Computed values

With transition-state theory on ωB97M-V//r2SCAN+rVV10, we obtain for the etch step (*Si)SiH(OH)2 + HF(g) + H2O(g) → *SiH + H2O(g) + SiHF(OH)2(g) (HF breaking the last Si-Si back bond, with H2O as the proton's relay) on Si(111) with a full layer of H, one on each top Si atom (simulation cell with a 1.15 nm² cross-section parallel to the surface) (remark: r2SCAN+rVV10 missed its lab check on barriers; a lower path may exist) a log10 of the unimolecular rate constant in s⁻¹ at 25 °C, adsorbed state to transition state of -18.6, a log10 of the unimolecular rate constant in s⁻¹ at 250 °C, adsorbed state to transition state of -5.7 and a log10 of the unimolecular rate constant in s⁻¹ at 600 °C, adsorbed state to transition state of 1.2.
With transition-state theory on ωB97M-V//r2SCAN+rVV10, we obtain for the reaction O-H* + O-AlCl2* → (O)2AlCl* + HCl (later ligand exchange; following O-H* + AlCl3 → O-AlCl2* + HCl; the grafted Al is bonded to one O and one OH of the surface) on amorphous SiO2 with 4.1 OH per nm² (1.45 nm² cell) (remark: r2SCAN+rVV10 missed its lab check on barriers; one patch of a glass that a learned potential made; the products lie above the transition state) a lg(k/s⁻¹) at 100 °C of -3.8, a lg(k/s⁻¹) at 200 °C of -0.2, a lg(k/s⁻¹) at 300 °C of 2.2 and a lg(k/s⁻¹) at 400 °C of 3.9.
Calculations on the reaction Ge2H6(g) → Ge2H5* + H* (dissociative adsorption) at the two atoms of one dimer (bare Ge and bare Ge) on 2×1-reconstructed Si(001), otherwise H-terminated (cell cross-section 2.36 nm² parallel to the surface) with transition-state theory on rev-vdW-DF2//r2SCAN+rVV10 (remark: r2SCAN+rVV10 missed its lab check on barriers) yield a log10 of the rate coefficient in s⁻¹ for crossing the barrier out of the adsorbed state at 800 °C of 9.8 and a log10 of the rate coefficient in s⁻¹ for crossing the barrier out of the adsorbed state at 1000 °C of 10.2.